DFT results

LaY2Pd9 [P4/mmm], Sc substituting for Y, 1 in 4; GGA-PBEsol; density of states within about 0.4 eV of the Fermi level: 0.563 states/eV per atom
tetragonal Ba₂Cu₄SnGe₃ [P-4m2]; vdW-DF-cx; density of states within about 0.4 eV of the Fermi level: 0.497 states/eV per atom